Simulation summary

formula  space group  method  result
trigonal BaFeAtO6  P312, no. 149  r2SCAN+U  calculated smallest direct gap 1.03 eV; calculated band-gap energy (incl. SOC) 1.03 eV
Zr4Nb2C3As3  C2/c  DFT-r2SCAN  PDOS(EF) of zirconium 4d orbitals per eV per atom of Zr 0.41; PDOS(EF) of niobium 4d orbitals per eV per atom of Nb 0.56; PDOS(EF) of carbon 2p orbitals per eV per atom of C 0.078; PDOS(EF) of arsenic 4s orbitals per eV per atom of As 0.012; PDOS(EF) of arsenic 4p orbitals per eV per atom of As 0.17
defect chalcopyrite ZnGa2Se4  I-4  r2SCAN shifted to the HSE06 gap  refractive index perpendicular to the c axis at 589 nm 2.77; refractive index nc at 589 nm 2.78
rhombohedral Ba2Pd6GaSb  R-3m, no. 166  DFT-r2SCAN  volume per atom 23.4 A^3/atom